crystal, case, functional, remark, energy of the segregated solute minus that of the solute on an interstitial site in bulk Mo [eV]
N at the Mo(110)/Ti(0001) coincidence interface, "lowest-energy interstitial site, 1 solute atom per 1.05 nm², 15:14 surface-cell match, 0.4° rotation, Ti strains of 1.4% and -0.6%", r2SCAN, "not checked against measurements; an idealized interface, with no sites tried inside the Ti; the partner has distorted", -3.91